DFT results

Q: What does WC give for tetragonal ZnCrTa₂ [P4/mmm]?
A: The DOS near E_F (about ±0.2 eV) is 0.453 states/eV per atom and the mean carrier speed at the Fermi energy is 2.839 10⁵ m/s.

As measured, unstrained Mg2Si (antifluorite, Fm-3m) has a band gap of 0.77 eV (0 K, indirect).
Q: What does PBEsol give for Mg2Si [Fm-3m] (+1.6% uniaxial strain along [111]) (remark: doubtful: the gap is so narrow that the bands may be crossed or inverted)?
A: The calculated electronic band gap is 0.07 eV.

Q: What does SevenNet-l3i5 (machine-learned potential) give for CsCl-type InRh ([111] axis strained uniaxially by +1.5%)?
A: The strain energy per atom is 1.411 meV atom⁻¹ and the tension-positive uniaxial stress is 1.717 GPa.

Task: estimate the BEEF-vdW result for orthorhombic MnBa₂S₄ [Fmmm] (remark: not the ground state).
Answer: DOS near E_F (about ±0.4 eV) 0.669 states/eV per atom and maximum local spin moment 3.001 μB